With PBEsol, we obtain for gamma-CuBr (P = 0.5 GPa) a shear modulus (Hill average) of 12.43 GPa, a Young's modulus (Hill average) of 34.78 GPa, an elastic constant C11 of 66.52 GPa, an elastic constant C12 of 52.93 GPa and an elastic constant C44 of 18.60 GPa. In the lab, CuBr (F-43m) at ambient pressure shows a C11 of 43.5 GPa, a C12 of 34.9 GPa and a C44 of 14.7 GPa.

Calculations on Ti3Mg2 (#166) ((0001) plane strained biaxially by -2.4%) with r²SCAN yield a density of states within about 0.2 eV of the Fermi level of 0.971 states/eV per atom, a spin polarisation near the Fermi level of -1.44 %, a largest spin moment on one atom of 1.037 μB, an energy relative to the unstrained cell of 10.50 meV/atom and a mean in-plane stress, positive in tension of -3.826 GPa.

Calculations on KNaMg2Si4O10F2 (#12) (-4.5% axial strain in the [100] direction) with HSE06 yield a calculated smallest direct gap of 7.260 eV.

With MS0, we obtain for 2H-VTe2 a net magnetic moment of 0.33 μB/atom.

With HISS, we obtain for CoSnCl5F (P1) a volume of 21.7 Å³/atom.

With PBEsol, we obtain for Cd2HgZnSe2S2 (#25) a mean electron effective mass of 0.05 m_e.

With PBEsol, we obtain for YScAgIn (#216) an elastic constant C44 of 40.94 GPa, a Drude plasma energy (mean over directions) of 2.772 eV, a resistivity times mean free path, ρλ (mean over directions) of 19.45 10⁻¹⁶ Ω m², a Poisson's ratio (Hill average) of 0.327, a longitudinal speed of sound in a polycrystal of 4.216 km/s and a transverse speed of sound in a polycrystal of 2.139 km/s.

With optPBE-vdW, we obtain for Cu2CdSnSSe3 (Cm) a lowest optical phonon at the zone centre (negative if imaginary) of 44.01 cm⁻¹.

Calculations on YAl2 (#191) with LDA (remark: doubtful) yield a density of states within about 0.2 eV of the Fermi level of 0.373 states/eV per atom.

With optPBE-vdW, we obtain for TiTe2 (#186) a density of states within about 0.2 eV of the Fermi level of 0.518 states/eV per atom.

With PET-OMat-S (machine-learned potential), we obtain for RbMgAgTe2 (#119) a lowest optical phonon at the zone centre (negative if imaginary) of 41.81 cm⁻¹.

Calculations on TaRh2Al (#123) with PBEsol+DMFT yield a largest lasting moment of a d shell in the paramagnet of 0.009 μB, a largest instantaneous moment of a d shell of 1.186 μB and a mass enhancement of the quasiparticles of 1.039.

Calculations on Ag3NbSe3Te (#160) with WC yield a volume of 28.9 Å³/atom.

Calculations on hexagonal VSi2 with PBEsol yield a formation energy of -0.59 eV/atom. In the lab, it shows a formation enthalpy of -30 kcal/mol (298 K).

Calculations on Ca2SnPb3Te6 (C2) with PBEsol (remark: doubtful: it relaxed to a cell whose proportions differ from the given one's by over 8%) yield a volume of 32.5 Å³/atom.

Calculations on Cu3Ni (#225) with PBEsol yield a calculated band gap of 0.00 eV. Experimentally, Cu0.75Ni0.25 (alloy, Fm-3m) has a band gap of 0 eV (metallic, no gap).

Calculations on K2Mg2PBi (#99) with vdW-DF3-opt1 (remark: doubtful: it includes the strain energy of another functional's geometry) yield a formation energy of -0.60 eV/atom.

Calculations on RbK2TeH (#123) with r²SCAN yield a lattice constant a of 5.407 Å, a lattice constant c of 5.503 Å, a density of 3.017 g/cm³, a mean distance to the nearest neighbour of 2.937 Å and a mean distance from Rb to its 2 nearest neighbours of 2.751 Å.

With r²SCAN, we obtain for Ta2Mo2S7Se (#156) a density of states within about 0.4 eV of the Fermi level of 0.327 states/eV per atom.

Calculations on ZrS2 (#12) with DD-r2SCANH yield a calculated band gap of 1.88 eV. Experiment gives ZrS2 (phase not stated) a band gap of 1.7 eV (bulk).

Calculations on Sn7Se5Te2 (R-3m) with r²SCAN yield a lowest optical phonon at the zone centre (negative if imaginary) of -55.10 cm⁻¹.

Calculations on Cu3NbSe2Te2 (Cmm2) with r²SCAN yield a bulk modulus of 37 GPa.

With r2SCAN+rVV10, we obtain for Ge2BiSbTe5 (#160) a lattice constant a of 4.233 Å, a lattice constant c of 54.09 Å, a density of 6.612 g/cm³ and a mean distance to the nearest neighbour of 2.940 Å.

With LDA, we obtain for fluorite-type AuIn2 ((110) plane strained biaxially by -0.5%) a lowest optical phonon at the zone centre (negative if imaginary) of 124.0 cm⁻¹.